{"compound": "AgPt2Ru", "space_group": "No. 123", "method": "r²SCAN", "resistivity–mean free path product in the basal plane [10⁻¹⁶ Ω m²]": 5.606, "(ρλ)_c [10⁻¹⁶ Ω m²]": 11.55}
{"compound": "ordered AgGaTe0.5Se1.5", "space_group": "No. 5", "system": "in the Ag2Al2TeSe3 lattice", "method": "HSE06", "calculated direct band gap [eV]": 1.346}
{"compound": "ordered CdS0.75Se0.125Te0.125", "space_group": "No. 160", "system": "uniaxial [0001] strain of +1%", "method": "PET-OMAD-S (machine-learned potential)", "remark": "without LO-TO splitting", "highest Γ-point phonon frequency [cm⁻¹]": 289}
{"compound": "Zn2Mg2Ba", "space_group": "No. 139", "method": "PBEsol", "volume [Å³ per atom]": 25.1}
{"compound": "GaZn2LiSe4", "space_group": "No. 121", "method": "PBEsol", "remark": "without LO-TO splitting", "highest Γ-point phonon frequency [cm⁻¹]": 367}
{"compound": "ordered Sn0.25Ge0.75", "space_group": "No. 8", "method": "PET-OMat-S (machine-learned potential)", "ω_max(Γ) of the simulation cell [cm⁻¹]": 259.8}
{"compound": "TaHf3S6Te2", "space_group": "No. 12", "method": "LDA", "remark": "doubtful: it includes the strain energy of another functional's geometry", "formation enthalpy [eV/atom]": -1.31}
{"compound": "La2PTe", "space_group": "No. 166", "system": "in the La2AsTe lattice", "method": "r²SCAN", "softest optical mode frequency at q = 0 (negative if unstable) [cm⁻¹]": 92.89, "300 K lattice-scattering resistivity in the basal plane [μΩ·cm]": 31.59, "phonon contribution to the c-axis resistivity at 300 K [μΩ·cm]": 53.45, "electron-phonon coupling strength λ": 0.303, "electron MFP at 300 K [nm]": 6.849}